First-principles data

With LAK on r2SCAN geometries, we obtain for an O atom (bonded to 1 In and 3 Zn; to 2 In and 2 Zn without the defect; 2.58 Å from the defect) at an O vacancy (charge +2; the missing O was bonded to 2 In and 2 Zn; nearest metals Zn at 2.3 Å, Zn at 2.3 Å, In at 2.7 Å, In at 3.0 Å and Zn at 3.0 Å) in amorphous In-Zn oxide (In:Zn = 1:2) (remark: such values missed their lab check; a learned potential made the glass) a nuclear quadrupole coupling constant C_Q of ¹⁷O of 1.64 MHz.
With LAK on r2SCAN geometries, we obtain for an O atom (bonded to 2 Ga at 1.81 to 1.82 Å) in amorphous In-Ga-O with In:Ga = 1:5 (quenched structure 8, no defects) (remark: such values missed their lab check; a learned potential made the glass; the sign means little, as η is near 1) a nuclear quadrupole coupling constant C_Q of ¹⁷O of -4.69 MHz.
With optB88-vdW on rev-vdW-DF2 geometries, we obtain for an ordered monolayer of the silanetriol C11H24O3Si (O-H* + R-Si(OH)3 → O-Si(OH)2R* + H2O, R = undec-10-enyl) on hydroxylated α-Al2O3(0001), with 15.3 bridging OH per nm² (remark: not checked against measurements; the silanes aren't cross-linked; a small difference, which magnifies errors) a differential reaction energy per molecule from 3.41 to 5.11 molecules/nm² (negative = favorable) of -0.5 eV.
With RPBE//r2SCAN+rVV10, we obtain for the reaction O-H* + Ti(OiPr)4 → O-Ti(OiPr)3* + iPrOH (first ligand exchange) on wurtzite-phase ZnO(10-10) carrying 3.0 terminal OH/nm², 3.0 bridging OH/nm² and 3.0 H2O/nm² (A = 1.34 nm² per surface cell) (remark: not checked against measurements) an energy of adsorption before reaction, with negative values for bound states of 1.33 eV, a ΔE_rxn from the separated reactants to the separated products of 1.10 eV, a reaction energy at the most stable site found, from separated reactants to separated products of 0.42 eV, a reaction energy ΔE, separated reactants → adsorbed products (before desorption) of 1.57 eV and an E_des of the gaseous product of -0.48 eV.
With r2SCAN+rVV10, we obtain for a C atom (in a molecule with no bond to the surface; bonded to 3 H and N; one of 10 alike) of intact adsorbed Ta(NMe2)5 on Si(100)-(2×1), with one H on each dimer atom (coverage 0.85 per nm²) a shortest C–H bond of 1.09 angstrom, a longest C–H bond length of 1.10 angstrom, an internuclear distance of the carbon-nitrogen bond of 1.45 angstrom and a Δz above the uppermost heavy atom of the adsorbate-free surface of 4.2 angstrom.
Calculations on a Tc substitutional on Ti in antiferrodistortive O3SrTi (charge -1, spin 1, about C2h symmetry, nucleus: Ti with 6 O at 1.92 to 1.99 Å, 3.9 Å from the atom with the most spin, mean of 2 alike) with DD-PBE0 on HSE06 geometries (remark: hardly checked against measurements for such a metal; some of the distortion may be the host's own) yield an isotropic part of the ⁴⁷Ti hyperfine tensor of 1.34 MHz and a ⁴⁷Ti anisotropic hyperfine coupling b (A∥ = a + 2b) of -0.17 MHz.
Calculations on the CH adsorbate on the CoAl(110) slab with mixed Al–Co termination and a pre-existing Al adlayer of 14.3 atoms/nm² (in-plane cell area 0.91 nm²) with RPBE//rev-vdW-DF2 (remark: the same calculation in rev-vdW-DF2 missed its lab check on clean surfaces; the surface itself rearranges) yield a formation energy (reference species: CH4(g), H2(g)) of 1.24 eV and an adsorption energy difference from the bare surface (positive if weaker) of 0.00 eV.
With r²SCAN, we obtain for Zn migration by the vacancy mechanism in RhAl (Pm-3m) (on Rh's site, paired with a vacancy of Rh) (remark: this method missed its lab check; an upper bound) an extrinsic diffusion activation energy (fixed vacancy concentration) of 3.46 eV.
Calculations on the band of the N-C stretch of CH2 bonded to C and N (mixed with the Si-N stretch of N bonded to two C and two Si; the 2nd highest in wavenumber of 3 such; one mode per cell) at the reacting site after the step Hf(NEtMe)4 → Hf(NEtMe)3* + NEtMe* on bare α-quartz SiO2(0001), closed by siloxane bridges (1.4 nm² cell) with r2SCAN+rVV10 (remark: the product may have lower forms) yield a mean internuclear distance r of the bonds taking part in the stretch of 1.563 angstrom and an axial component of the bond's Cartesian interatomic force constant of 6.3 eV/Å².
With DD-PBE0 on HSE06 geometries, we obtain for a native Ga interstitial paired with a B substitutional on Ga in GaN (charge 0, spin 1/2, about Cs symmetry, nucleus: N with 1 B at 1.32 Å and 2 Ga at 1.88 Å, with the most spin) (remark: the sign means little, as η is near 1) an e²Qq/h (¹⁴N) of -3.06 MHz.
With r2SCAN-D4/SMD//B3LYP-D4, we obtain for the aqueous cleavage of the Si-Si bond of Si(OH)-Si at a corner of a ten-atom cage cut from silicon and capped with H, as on a (111) face (a cluster model of silicon) by acid hydrolysis with H3O⁺ (direct mechanism with no adduct intermediate, 3 additional explicit waters, etchant concentration 1 mol/L) (remark: this method missed its lab check; probably too high, as the hydronium must stay beside the bond) a Gibbs free energy barrier at 25 °C (largest rise from the reactants or any preceding minimum) of 152.0 kJ/mol and a log10 k (Eyring, per bond, k in s⁻¹, 25 °C, 1 M etchant) of -13.8.
With r²SCAN, we obtain for an O atom (bonded to 2 Ga and 1 Zn; to 1 Ga and 3 Zn without the defect; 1.56 Å from the defect) at an O vacancy (charge +2; the missing O was bonded to 2 Ga and 1 Zn; nearest metals Ga at 1.6 Å, Ga at 2.0 Å, Zn at 2.0 Å, Zn at 3.0 Å and Zn at 3.4 Å) in amorphous Ga-Zn-O with Ga:Zn = 1:1 (remark: such values missed their lab check; a learned potential made the glass; includes a lasting rearrangement of the glass) a nuclear quadrupole coupling constant C_Q of ¹⁷O of 5.16 MHz and a quadrupole asymmetry parameter η of 0.14.
With HSE06, we obtain for a Zr substitutional on Hf paired with a Sc substitutional on Hf in polar orthorhombic HfO2 (Pca21) (charge 0, spin 1/2, about C1 symmetry, nucleus: O with 1 Zr at 2.02 Å, 1 Hf at 2.10 Å and 1 Sc at 2.16 Å, 2.69 Å from the atom with the most spin) (remark: the electron may be partly the host's own) a p-projected spin magnetization within the atom's PAW sphere of 0.030 electrons.
With HSE06, we obtain for As on Ge's site next to a vacancy of Ge in diamond-cubic Ge (Fd-3m) (in its lowest form at each charge) (remark: the spin is unsure) a variation in defect formation energy with Fermi level at the top of the valence band, charge state -1, isotropic volume change of -1.5% of -123 meV, a variation in defect formation energy with Fermi level at the top of the valence band, charge state -1, isotropic volume change of +1.5% of 101 meV, a formation energy shift for q = -1 at E_F = E_V under -2% in-plane biaxial strain on (001), energetically preferred orientation of -395 meV, a formation energy shift for q = -1 at E_F = E_V under +2% in-plane biaxial strain on (001), energetically preferred orientation of -64 meV, a formation energy at -1% strain under [110] uniaxial stress relative to the unstrained crystal, charge state -1, energetically most favourable orientation, Fermi level at the valence band maximum of -160 meV and a formation energy at +1% strain under [110] uniaxial stress relative to the unstrained crystal, charge state -1, energetically most favourable orientation, Fermi level at the valence band maximum of -36 meV.
With PBEsol on r2SCAN geometries, we obtain for dissolved Os in tetragonal IrO2 (P42/mnm) (element-rich limits at μ_i = μ_i(pure element) or where a vacancy formation energy reaches zero, other compounds neglected) (remark: not checked against measurements; this route is in doubt) an equilibrium E_a for interstitial diffusion from the ground-state site, Ir-rich of 6.81 eV and an equilibrium E_a for interstitial diffusion from the ground-state site, O-rich of 9.47 eV.
With r²SCAN, we obtain for a free-standing 0.84 nm thick (10-10) film of hexagonal MoP (P-6m2) (6 atomic planes, asymmetric terminations, P-terminated upper surface with an ordered array of 9.7 O adatoms per nm², 300 K, current parallel to [0001]) (remark: not checked against measurements) a Sharvin conductance per unit width of 3.92 G₀/nm, a ballistic conductance per unit cross-sectional area of 0.361 ×10¹⁵ S/m², a ballistic conductance per unit area normalised by its bulk value of 0.492, a conductivity relative to bulk at the same constant relaxation time of 0.215 and a ballistic conductance relative to the clean film along the same crystal direction of 0.483.